Calculated properties

Within rev-vdW-DF2, C2* on tetragonal MoSi2(110) (Mo/Si termination) is found to have a shortest bond from adsorbate C to surface Si of 2.09 Å, a shortest bond from adsorbate C to surface Mo of 2.10 Å and a C-C bond length within the adsorbate of 1.34 Å.